Simulation summary

* alpha-quartz GeO₂ in P3₁21, Cl in an interstitial position: r2SCAN (remark: this charge state isn't settled) Cl–O nearest-neighbour bond length for charge +5 1.42 Å, Cl–O nearest-neighbour bond length for charge +3 1.59 Å, Cl–O nearest-neighbour bond length for charge 0 2.37 Å, Cl–Ge nearest-neighbour bond length for charge -1 2.33 Å
* m-HfO₂ (001) slab in vacuum (P21/c, 8 cation layers), 2 O replaced by 2 F apiece on each surface per 26 Å² cell: one-shot HSE06 on r2SCAN+rVV10 orbitals and geometries (remark: not checked against measurements; the k-mesh can miss a band edge) electron affinity from the bulk CBM, averaged over both surfaces 4.46 eV
* TiN(100) (clean surface), reaction [C8H10N]* + Ru(EtCp)2 → EtCp* + [C8H10N]Ru(EtCp)* (Ru(EtCp)2 = bis(ethylcyclopentadienyl)ruthenium) at a full inhibitor layer of N,N-dimethylaniline (bound by PhNMe2 → C8H10N* + ½ H2; 2.2 per nm²), surface cell area 1.78 nm², p = 10 Pa: transition-state theory on r2SCAN+rVV10 (remark: not checked against measurements; from a constrained structure, not a true saddle; its electronic state is in doubt; with estimated vibrations) log10 of the pre-exponential factor for the reaction from the adsorbed state in s⁻¹ at 250 °C 13.5, log10 of the rate constant from the adsorbed state in s⁻¹ at 250 °C -53.6
* pair of neutral Al and Ti atoms in vacuum, lowest electronic state located, positive if the negative end points away from Ti: scalar-relativistic r2SCAN dipole moment μ at an interatomic distance of 1 Å 2.19 D, dipole moment μ at an interatomic distance of 1.1 Å 3.24 D, dipole moment μ at an interatomic distance of 1.2 Å 3.55 D, dipole moment μ at an interatomic distance of 1.3 Å 3.89 D, dipole moment μ at an interatomic distance of 1.4 Å 4.18 D, dipole moment μ at an interatomic distance of 1.5 Å 1.69 D
* CuZn in Pm3̄m, (112) antiphase boundary, R = 1/2[111̄]: RPBE on r2SCAN geometries (remark: the same calculation in r2SCAN missed its lab check) planar fault energy 101 mJ/m²
* β-N₄Si₃, Si-on-N antisite defect, charge +2, spin 1/2, on the N site with 3 Si at a mean 1.73 Å, about C1 symmetry, nucleus: Si with 1 N at 1.88 Å and 3 Si at 2.21 to 2.33 Å, part of the defect and with the most spin: HSE06 net spin within the atom's Voronoi cell 0.330 electrons, s-projected spin magnetization within the atom's PAW sphere 0.001 electrons, p contribution to the site's PAW-sphere spin magnetisation 0.170 electrons, Nd↑ − Nd↓ in the atom's PAW sphere 0.012 electrons
* amorphous HfO₂ on an amorphous InGaZnO₄ substrate, O vacancy (charge +2; 6.5 Å into the amorphous InGaZnO4 from the interface; nearest its centre are Zn at 2.4 Å, In at 2.6 Å and Ga at 2.7 Å) in a stack: PBEsol on HSE06 geometries (remark: atoms' shifts narrowly missed their lab check; one small model of the interface) initial-state Zn 2p XPS shift produced by the defect at a single atomic site 2.4 Å from its center 1.12 eV, initial-state In 3d XPS shift produced by the defect at a single atomic site 2.6 Å from its center 0.72 eV, initial-state Ga 2p XPS shift produced by the defect at a single atomic site 2.7 Å from its center 0.43 eV, initial-state O 1s XPS shift produced by the defect at a single atomic site 2.9 Å from its center 0.76 eV, initial-state O 1s XPS shift produced by the defect at a single atomic site 3.0 Å from its center 0.19 eV, initial-state O 1s XPS shift produced by the defect at a single atomic site 3.1 Å from its center 0.49 eV
* lone Mo adatom on an Al-doped Mo(110) surface (1/4 of top-layer sites substituted): r2SCAN+rVV10 (remark: not checked against measurements; the added element's arrangement is assumed) minimum activation energy for surface diffusion by hopping 1.259 eV
* wurtzite GaN alloyed with Mg and Zr at 4.17% and 4.17% of the cation sites, respectively, cell and ions relaxed to zero stress, one Ga₄₄Mg₂Zr₂N₄₈ SQS cell, single ferroelectric domain: HSE06 (remark: not checked against measurements) elastic stiffness coefficient c11 (Voigt notation) 344 GPa, elastic stiffness coefficient c12 (Voigt notation) 133 GPa, elastic stiffness coefficient c13 (Voigt notation) 103 GPa, elastic stiffness coefficient c33 (Voigt notation) 360 GPa, elastic stiffness coefficient c44 (Voigt notation) 94 GPa
* a-InGaZnO₄ obtained at a quenching rate of 3 K ps⁻¹, O atom (bonded to 1 Ga and 2 Zn; to 2 In and 2 Zn without the defect; 1.72 Å from the defect) at an O vacancy (charge +2; the missing O was bonded to 2 Ga and 1 Zn; nearest metals Ga at 1.9 Å, Zn at 1.9 Å, Ga at 2.0 Å, Zn at 3.2 Å and Zn at 3.3 Å): LAK on r2SCAN geometries (remark: such values missed their lab check; a learned potential made the glass) NQCC C_Q for ¹⁷O 4.57 MHz
* dissociation of adsorbed CH₃CH into adsorbed CH₃C and H on the Co/Si-terminated CoSi₂(110) surface: harmonic transition-state theory on RPBE//rev-vdW-DF2 (remark: a much lower path may exist) log10 kf(200 °C) in s⁻¹ 0.8, log10 kf(300 °C) in s⁻¹ 3.0, log10 kf(400 °C) in s⁻¹ 4.6, log10 of the reverse rate constant in s⁻¹ at 300 °C, per site at unit coverages 5.1
* interstitial-type H defect near the boundary of non-crystalline Al₂O₃ on non-crystalline InGaZnO₄, on the a-InGaZnO₄ side, 1.7 Å from interface 1, bonds: 1 O at charge +1, 1 Ga and 1 In at charge -1: r2SCAN (remark: one site in one model; shallow levels aren't counted) stable defect charge from VBM to CBM of amorphous InGaZnO₄ 1 e
* *RuO₂ → *RuO + *O on Ru(0001) predosed with silicon to 15.7 atoms nm⁻², surface cell area 1.02 nm²: optB88-vdW//rev-vdW-DF2 (remark: this method puts whole depositions too far uphill; the layer is metastable) ΔEr (each adsorbed species calculated separately) -0.42 eV
* beta-Ga₂O₃, C-on-O substitution, charge +1, spin 1/2, on the O site with 3 Ga at a mean 1.87 Å, about Cs symmetry, nucleus: Ga with 3 O at 1.83 to 1.91 Å and 1 C at 1.97 Å, 1.97 Å from the atom with the most spin, mean of 2 alike: DD-PBE0 on HSE06 geometries (remark: this charge is never the stable one; the isotropic part lacks core polarization) gallium-69 contact hyperfine constant -10.1 MHz, ⁶⁹Ga anisotropic hyperfine parameter b (A∥ = a + 2b) 10.6 MHz
* dimerized Si(100)-(2×1) with each dimer atom's dangling bond saturated by one H, ordered monolayer of the alkyne C12H5F17 (Si-H* + R-C≡CH → Si-CH=CHR*, R = 1H,1H,2H,2H-perfluorodecyl), 3.38 molecules/nm², 2 per cell: optB88-vdW on rev-vdW-DF2 geometries (remark: this kind of calculation missed its lab check; such changes were mostly too negative) change in work function after coating, taken as the vacuum-level step with band bending neglected 0.82 eV
* amorphous Al2O3 with 7.2 OH per nm², C atom (bonded to 3 H and B; C-B 1.61 Å) of intact adsorbed BMe3, coverage 0.90 per nm²: r2SCAN ΔSCF on r2SCAN+rVV10 geometries (remark: not checked against measurements; one small patch, and a learned potential made the glass; the surface is metastable, as it has a lower form) core-level C 1s binding-energy shift (relative to C bonded to 3 H and B in gaseous BMe3) -1.78 eV, initial-state part of the C 1s shift (relative to C bonded to 3 H and B in gaseous BMe3) -0.94 eV, final-state (screening) part of the C 1s shift (relative to C bonded to 3 H and B in gaseous BMe3) -0.84 eV